tetragonal Ga₂SiTe (I4̄2d, #122) by HSEsol -> hole eff. mass (directional harmonic avg.) 0.172 mₑ
Y3PdZn3Si2 (P-62m) by DFT-PBEsol -> C33 151.7 GPa, C44 83.04 GPa, isotropic Poisson ratio (VRH) 0.273, longitudinal sound velocity vl (polycrystalline) 5.140 km s⁻¹, S-wave velocity of the polycrystalline material 2.870 km s⁻¹, θD from elastic constants 359.2 K
(101) tetragonal WGe₂ surface (I4/mmm, #139), thickness t = 6.1 Å by HSEsol -> vacuum work function 4.94 eV
(100) tetragonal Al₂ScSi surface (I4̄m2, #119), thickness t = 9.7 Å by DFT-HSE06 (remark: doubtful: it includes the strain energy of another functional's geometry) -> γ_surf 1.32 J m⁻²